Crystal, Symmetry, Functional, Remark, Ratio of bulk to shear moduli (K/G), Longitudinal sound velocity [km/s], Transverse sound velocity [km/s], vm [km/s], Debye temperature [K], Amorphous limit of the lattice thermal conductivity [W m⁻¹ K⁻¹]
Y3Rh2Pt, P4/mmm, r2SCAN, "metallic, and in good metals electrons carry most of the heat", 3.39, 4.26, 1.96, 2.21, 241, 0.61
NbFe4Au, "F-43m, cubic", r2SCAN, "metallic, and in good metals electrons carry most of the heat", 2.09, 5.03, 2.72, 3.03, 379, 1.0
Ta3V3Ir2, "R32, rhombohedral", r2SCAN, "metallic, and in good metals electrons carry most of the heat", 1.96, 5.41, 2.98, 3.32, 398, 1.0
Cs2HfF6, P-3m1, r2SCAN, -, 2.03, 2.80, 1.53, 1.70, 188, 0.45
CaPt2O4, "P42/mmc, tetragonal", r2SCAN, "metallic, and in good metals electrons carry most of the heat", 2.06, 4.15, 2.25, 2.51, 316, 0.86
MnRuIr4, "Pmmm, orthorhombic", r2SCAN, "metallic, and in good metals electrons carry most of the heat", 1.62, 5.51, 3.21, 3.56, 440, 1.1
La2Pd2SnP, "P-6m2, hexagonal", r2SCAN, "metallic, and in good metals electrons carry most of the heat", 2.83, 4.16, 2.04, 2.29, 237, 0.55
Zr5TiPd4, "P4/mmm, tetragonal", r2SCAN, "metallic, and in good metals electrons carry most of the heat", 3.81, 4.64, 2.05, 2.31, 258, 0.69
KNaPb2Cl6, "R3, rhombohedral", r2SCAN+rVV10, -, 4.39, 2.86, 1.19, 1.35, 129, 0.30
La2Rh4AsP3, "P-4m2, tetragonal", r2SCAN, "metallic, and in good metals electrons carry most of the heat", 2.53, 5.26, 2.67, 3.00, 344, 0.88
FeScF5, "P21/c, monoclinic", r2SCAN+U, -, 1.43, 4.68, 2.82, 3.11, 381, 0.97
orthorhombic dicobalt phosphide, -, r2SCAN, "metallic, and in good metals electrons carry most of the heat", 2.36, 6.43, 3.34, 3.74, 507, 1.5
La2MgZn3In4, "P-4m2, tetragonal", r2SCAN, "metallic, and in good metals electrons carry most of the heat", 1.71, 4.08, 2.34, 2.60, 270, 0.59
Cu2CdSnS4 (CCdTS), "Pmn21, orthorhombic", r2SCAN, -, 2.79, 4.69, 2.31, 2.60, 279, 0.68
Y3Ni2Al9, "Immm, orthorhombic", r2SCAN, "metallic, and in good metals electrons carry most of the heat", 1.36, 6.64, 4.05, 4.47, 508, 1.2
Sc9Sn3C2, P-3m1, r2SCAN, "metallic, and in good metals electrons carry most of the heat", 1.65, 5.87, 3.40, 3.77, 414, 0.96